DFT results

With DFT (r2SCAN), we obtain for an O atom (bonded to 2 Ga and 1 Zn; 2.88 Å from the defect) at an O vacancy (charge +2; the missing O was bonded to 3 In and 1 Ga; nearest metals In at 2.2 Å, Ga at 2.4 Å, In at 2.4 Å, In at 2.6 Å and Ga at 3.4 Å) in InGaZnO4 (amorphous) (remark: such values missed their lab check; a learned potential made the glass) a quadrupole coupling C_Q of ¹⁷O of 5.50 MHz and a field-gradient asymmetry η of 0.56.